DFT results

optB88-vdW predicts that a two-dimensional (2D) nanosheet of In3GaSe4 (Pm) (1L) has an effective mass of electrons of 0.18 m_e. GGA-PBE predicts that Sb4SeTe5 (C2/m) has a formation energy from the elements of -0.15 eV/atom. r²SCAN predicts that Mg2Zn3CdO6 (Cm) has a volumetric mass density of 5.021 g cm⁻³, an average nearest-neighbour interatomic distance of 1.980 Å, a length of lattice vector a of 17.07 Å, a cell length b of 3.268 Å, a length of lattice vector c of 5.696 Å and a conventional unit cell angle β of 109.4 deg. PBEsol+D3(BJ) predicts that a neutral Se-on-Te antisite in Zn2SeTe (P-4m2) (32-atom cell, from the pure elements) (remark: doubtful: it includes the strain energy of another functional's geometry) has an energy of formation of -0.68 eV.